{"compound": "bare Ir(111)", "system": "surface Ir atom (bonded to 9 Ir, and to Cl of the adsorbate; level with the adsorbate-free surface's top heavy atom; one of 3 alike) beside reacted ClF3 (split into Cl (on Ir) and 3 × F (on Ir)), coverage 0.98 per nm²", "method": "RPBE ΔSCF on r2SCAN+rVV10 geometries", "remark": "its lab check passed, but had no case like this; other products may be lower", "Fermi-referenced Ir 4f7/2 XPS binding energy calibrated to a single measured peak [eV]": 60.43, "iridium 4f7/2 core-electron binding energy shift (ΔCEBE) from the same level in the substrate [eV]": -0.38}